- HZO in Pc, pair made of tungsten on the hafnium site and an oxygen vacancy, polar orthorhombic phase, Hf and Zr in alternate (001) planes, charge +3, spin 1/2, on the O site with 2 Hf and 2 Zr at a mean 2.19 Å, about C1 symmetry, nucleus: O with 1 W at 1.98 Å and 2 Zr at 2.08 to 2.21 Å, 1.98 Å from the atom with the most spin: PBEsol on HSE06 geometries (remark: the sign means little, as η is near 1) ¹⁷O quadrupole coupling constant 2.31 MHz
- h-boron nitride, pair made of oxygen on the nitrogen site and a boron vacancy, at the measured lattice, charge -1, spin 1/2, about C2v symmetry, nucleus: O with 2 B at 1.36 to 1.37 Å, part of the defect, 2.71 Å from the atom with the most spin: r2SCAN on HSE06 geometries ¹⁷O quadrupole coupling constant 5.92 MHz, ∫(ρ↑ − ρ↓) dV over the atom's Voronoi cell 0.001 electrons
- bixbyite yttrium oxide, copper on the yttrium site, charge +2, spin 1, on the Y site with 6 O at a mean 2.28 Å, about C1 symmetry, nucleus: O with 1 Cu at 1.88 Å and 3 Y at 2.29 to 2.40 Å, 3.05 Å from the atom with the most spin: r2SCAN on HSE06 geometries (remark: a lower, rearranged state exists) ¹⁷O quadrupole coupling constant -7.00 MHz, ∫(ρ↑ − ρ↓) dV over the atom's Voronoi cell 0.025 electrons
- corundum (alumina), pair made of carbon on the aluminum site and magnesium on the aluminum site, charge -1, spin 1/2, about C1 symmetry, nucleus: O with 1 C at 1.41 Å and 3 Al at 1.95 to 2.13 Å, 1.41 Å from the atom with the most spin: r2SCAN on HSE06 geometries ¹⁷O quadrupole coupling constant -8.82 MHz, ∫(ρ↑ − ρ↓) dV over the atom's Voronoi cell 0.051 electrons